First-principles data

When the reaction 3 Rh(acac)(CO)2(g) + 4 SiH3N(CH3)2(g) → Rh3Si4(s) + 4 CH3NCH2(g) + 3 CH3CCH(g) + 3 CH2CO(g) + 6 CO(g) + 13/2 H2(g) + 3 H2O(g) (acac: acetylacetonate) is calculated with RPBE//rev-vdW-DF2 (remark: this method missed its lab check, putting depositions too far uphill), the electronic reaction energy is 11.79 eV, the reaction free energy with each gas at 1 bar (200 °C) is -2.46 eV, the reaction free energy with each gas at 1 bar (300 °C) is -5.07 eV and the reaction free energy with each gas at 1 bar (400 °C) is -7.68 eV.

When a Si self-interstitial (Si_i) in 3C-SiC in F-43m (3C polytype, charge +1, spin 1/2, about Cs symmetry, nucleus: Si with 4 C at 1.80 to 1.93 Å and 1 Si at 2.32 Å, 2.32 Å from the atom with the most spin) is calculated with DD-PBE0 on HSE06 geometries (remark: this charge is never the stable one; the state is in doubt; the isotropic part lacks core polarization), the isotropic ²⁹Si hyperfine coupling a is -40.8 MHz and the axial ²⁹Si hyperfine coupling b (A∥ = a + 2b) is -0.26 MHz.

We ran r²SCAN+rVV10 on the polar Pca2₁ phase of Hf0.5Zr0.5O2 with 6.25 cat.% Al and compensating vacancies on 1.56% of O sites (coherently strained (001) film, -3% biaxial, disorder represented by one Hf15Zr15Al2O63 quasirandom cell, single ferroelectric domain, 1-axis long, 3-axis parallel to the fluorite-referenced polarization) and found that its clamped-ion piezoelectric constant e33 is 0.63 C/m², its internal-strain part of the piezoelectric constant e33 is -0.84 C/m² and its clamped-ion elastic constant C33 is 479 GPa.

We ran r²SCAN-D4//ωB97X-D3(BJ) on gaseous SiCl2(NCMe) (name: (acetonitrile)dichlorosilicon) (remark: not checked against measurements) and found that its vertical ionization energy is 8.01 eV, its adiabatic ionization energy is 7.09 eV, its adiabatic electron affinity (the anion is in loosely held pieces) is 1.37 eV and its anion vertical detachment energy (the anion is in loosely held pieces) is 2.07 eV.

We ran ωB97M-V/SMD//B3LYP-D4 on the transition state in the aqueous cleavage of the Ti-O bond of Ti(OH)3-OTi(OH)3 (a cluster model of TiO2) by acid hydrolysis with H3O⁺ (3 further explicit waters, etchant at 1 mol/L, hydrolysis; at this point: Ti-O breaks) and found that its Ti-O Wiberg bond order (bond to the leaving group) is 0.05, its intrinsic atomic orbital charge on the central Ti is 1.54 e and its intrinsic atomic orbital charge on the leaving O is -0.77 e.

We ran DFT (r2SCAN) on Heusler Cu2ZrAl (remark: not checked against measurements) and found that its share of the projected density of states at the Fermi level (Zr s orbitals) is 4 %, its share of the projected density of states at the Fermi level (Zr p orbitals) is 1 %, its share of the projected density of states at the Fermi level (Zr d orbitals) is 53 %, its share of the projected density of states at the Fermi level (Al s orbitals) is 1 %, its share of the projected density of states at the Fermi level (Al p orbitals) is 16 % and its share of the projected density of states at the Fermi level (Cu s orbitals) is 4 %.

We ran B2GP-PLYP-D3(BJ)//ωB97X-D3(BJ) on the gas-phase ion-pair formation e⁻ + Ti(NMe2)(OH)3 → Ti(NMe2)(OH)2⁺ + OH⁻ + e⁻ (remark: not checked against measurements) and found that its thermochemical threshold energy at 0 K is 9.27 eV.

When F on O's site in amorphous In-Ga-Zn oxide (In:Ga:Zn = 2:2:1) (charge -1, as a fluoride ion, with two electrons trapped near it, with F bonded to Ga at 1.81 Å) is calculated with DFT (r2SCAN) (remark: a learned potential made the glass; in a larger cell the conduction band may take its electrons), the highest harmonic wavenumber of the defect's atoms, with the host held is 502 cm-1 and the Bader charge of that F is -0.79 e.